Formula	Space group	System	Method	Remark	Result
rhombohedral Ca₂LuSbO₆	#148	-	PBEsol	-	V/N 13.0 Å3/atom
orthorhombic WAlO₄	#65	La(W), 1 in 4	vdW-DF-C09	doubtful: the average over energy may be far from the value at the Fermi level itself, and can even change the other way	mean density of states in a window of roughly ±0.4 eV centred on EF 0.122 states/eV per atom